Zr8S12Te3Se, sheet; DFT-PBE (remark: doubtful: it includes the strain energy of another functional's geometry); enthalpy of mixing from the two-dimensional end members Zr2S3Se and Zr2S3Te of the same structure type 1.030 meV per atom